HISS run on CaYAuGe (space group F-43m), Si substituting for Ge, 1 in 8 finished: density of states within about 0.4 eV of the Fermi level = 0.250 states/eV per atom
r2SCAN+rVV10 run on melilite Sr2CoGe2O7 finished: computed widest gap near the Fermi level = 1.377 eV, computed gap between filled and empty levels = 1.377 eV
N12 run on Ba2Au4Ga3Sb (space group P-4m2, no. 115), As_Sb defect, 1 in 4 (remark: doubtful: it includes the strain energy of another functional's geometry) finished: substitution energy = 0.21 eV
r2SCAN run on MgZr6N (space group P-1), Hf substituting for Zr (14-fold site), 1 in 18 finished: density of states within about 0.4 eV of the Fermi level = 0.869 states/eV per atom
r2SCAN run on LaGe (space group Pnma), Ga substituting for Ge, 12.5% Ga finished: lattice constant a = 8.530 Å, lattice constant b = 4.152 Å, lattice constant c = 6.123 Å, mean distance from the doped site to its 2 nearest neighbours = 2.643 Å, change in volume per atom = 0.365 %
optB88-vdW run on Bi2OS2 (space group Cmc21), neutral S vacancy (9-fold site), 30-atom cell, from the pure elements (remark: doubtful: it includes the strain energy of another functional's geometry) finished: formation energy = 2.31 eV
optB88-vdW+U run on B1 PbTe, Sn_Pb defect, 1 in 16 finished: computed widest gap near the Fermi level = 0.613 eV, computed gap between filled and empty levels = 0.613 eV [measured: undoped PbTe (Fm-3m): band gap = 0.3 eV (approximate)]
MACE-MPA-0 (machine-learned potential) run on cubic ZnTe finished: formation energy = -0.50 eV/atom [measured: formation enthalpy = -28.1 kcal/mol (298 K)]
HSE06 run on Zr3CuAl3Si2 (space group P31m, no. 157), neutral Zr_Cu defect, 54-atom cell, from the pure elements (remark: doubtful: it includes the strain energy of another functional's geometry) finished: formation energy = 3.50 eV
r2SCAN+D3(BJ)+SOC run on MgLa3Al(001) surface (space group Cmcm, no. 63), 10.9 Å film finished: computed band gap = 0.00 eV
PBEsol+DMFT run on VCrFeGa (space group F-43m, no. 216), In_Ga defect, 1 in 8 finished: largest lasting moment of a d shell in the paramagnet = 1.721 μB, largest instantaneous moment of a d shell = 2.558 μB
r2SCAN+rVV10 run on CsMnBr3 (space group P6_3/mmc, no. 194), neutral V_Br defect, 30-atom cell (remark: not the ground state) finished: net spin moment of the cell = 29 μB, largest spin moment on one atom = 4.490 μB